Calculated properties

r²SCAN predicts that the (100) surface of L10 MnGa (space group P4/mmm) (ending in half a plane of Ga over Mn) has a m_loc of the uppermost Mn sites of 3.87 μB.